First-principles data

A neutral Va_N center in orthorhombic ZnTa3N in Cmcm, orthorhombic (N-rich growth conditions) was studied in r2SCAN meta-GGA, where its E_f equals 3.33 eV.
tetragonal Hf2NiN2 in I4/mmm, tetragonal was studied in r2SCAN meta-GGA, where its E_form equals -1.56 eV/atom.
In the lab, ZrO2 (monoclinic, P21/c) shows a mean surface energy of 1.9 J/m² (surface enthalpy, derived from experimental data). an orthorhombic zirconia(210) slab in Pca2_1, orthorhombic was studied in r2SCAN meta-GGA, where its γ_surf equals 1.44 J/m^2.
an AlB2-type Al2Th(0001) slab was studied in DFT-LDA, where its γ_surf equals 1.77 J/m^2.
Within r2SCAN meta-GGA, a rhombohedral Zn15Au2Tb2(01-15) slab in R-3m, rhombohedral is found to have a γ_surf of 1.21 J/m^2.
A neutral Va_Se center in tetragonal SnHg2Se4 in I-4, tetragonal was studied in r²SCAN+rVV10, where its M_tot(with vacancy) − M_tot(pristine) equals 0.00 μB.
Within r²SCAN+rVV10, tetragonal ZnCuAgSiTe4 in I-4, tetragonal is found to have an E_form of -0.20 eV/atom.
orthorhombic Zr3Sr4O10 in Pbca, orthorhombic was studied in r2SCAN meta-GGA, where its computed energy band gap equals 4.27 eV.
rhombohedral LuGaB2O6 in R-3, rhombohedral was studied in r²SCAN+rVV10, where its net magnetic moment μ equals 0.00 μB per atom.
The (21-31) surface of Ti6CO2 in P-31m was studied in r2SCAN meta-GGA, where its γ_surf equals 2.08 J/m^2.
tetragonal TaTi4C5 in I4/m, tetragonal was studied in r2SCAN meta-GGA, where its incompressibility equals 279 GPa.
rhombohedral SnAg6F12 in R-3, rhombohedral was studied in r²SCAN+rVV10, where its theoretical density equals 5.86 g/cm^3, its E_hull (compound itself excluded from the hull) equals 13 meV per atom, its atomization energy per atom equals 3.37 eV/atom and its electronic DOS g(EF) equals 0.42 per eV per atom.